Calculated properties

r2SCAN predicts that low clinoenstatite magnesium metasilicate has a shortest Si–O distance of 1.59 Å and a shortest Mg–O distance of 1.99 Å.